compound; space group; system; method; remark; engineering strain at the peak of the tensile stress–strain curve [%]
Be; P63/mmc; in tension along [10-10], other stresses relaxed; DFT-PBEsol; not checked against measurements; 20
SiO2; P41212; α-cristobalite structure, in tension along [100], other stresses relaxed; DFT-PBEsol; "not checked against measurements; the structure may change to another form before the highest stress; the crystal gives way abruptly"; 36.9
aluminum arsenide (AlAs); F-43m, #216; tensile loading in the [210] direction, uniaxial stress state; DFT-PBEsol; not checked against measurements; 21
CuI; F-43m; in tension along [110], other stresses relaxed; DFT (r2SCAN); "not checked against measurements; in r2SCAN an instability sets in before the peak"; 20
palladium silicide (Pd2Si); P-62m, #189; Fe2P-type, uniaxial tension along [10-10], other stress components relaxed; DFT (r2SCAN); "not checked against measurements; in r2SCAN an instability sets in before the peak"; 50